DFT-r2SCAN run on amorphous indium gallium oxide with an atomic In:Ga ratio of 1:1, O atom (bonded to 1 In and 2 Ga at 1.87 to 2.20 Å), defect-free, quenched sample 4 (remark: such values missed their lab check; a learned potential made the glass) finished: NQCC C_Q for ¹⁷O = 3.56 MHz, asymmetry parameter η of the electric field gradient tensor = 0.89